Computed values

[a fit to the RPA's screening (on r²SCAN's bands)] CsCl-type thallous bromide (Pm-3m, #221): inverse screening length = 1.18 Å⁻¹
[r²SCAN+U] Co2P3O10 (P21): mean atomic volume = 11.4 Å³/atom
[r²SCAN] Ba2AsF (Pmmn, #59): mean atomic volume = 31.9 Å³/atom
[r²SCAN+rVV10] Na2AgBi (Cmcm): E_form = -0.34 eV per atom
[HSE06] NaZnP (P4/nmm): theoretical minimum vertical gap between the valence and conduction bands = 1.79 eV
[GGA-PBE] Ca2MnAs2 (Ibam, #72): E_form = -0.91 eV per atom
[r²SCAN] BiMg2AlS5 (P3m1, #156): high-frequency dielectric constant ε_∞ (r2SCAN) = 6.06
[HSE06] Ba2Lu2ZrO7 (C2/m, #12): theoretical minimum vertical gap between the valence and conduction bands = 4.34 eV, density = 7.65 g cm⁻³, E_hull (compound itself excluded from the hull) = 101 meV per atom
[r²SCAN+U+rVV10] Mn2RuBr7 (P2/c): mean atomic volume = 26.8 Å³/atom
[HSE06] Li2TiS3 (C2/m, #12): mean atomic volume = 16.2 Å³/atom
[HSE06] Li3AlSe3 (Cm, #8): theoretical band gap = 3.23 eV
[r²SCAN] Li3Rh2H9 (P-3m1, #164): E_form = -0.36 eV per atom